Computed values

| Formula | Case | Theory | Remark | Reaction energy (each species adsorbed separately) [eV] |
|---|---|---|---|---|
| RuCl₂(CO)₂(a) → RuCl₂(CO)(a) + CO(a) on chlorine-precovered ruthenium (0001) at 5.9 Cl nm⁻² | cell cross-section 1.02 nm^2 | r²SCAN+rVV10//rev-vdW-DF2 | this method puts whole depositions too far uphill; an adsorbed state may be short-lived | -0.34 |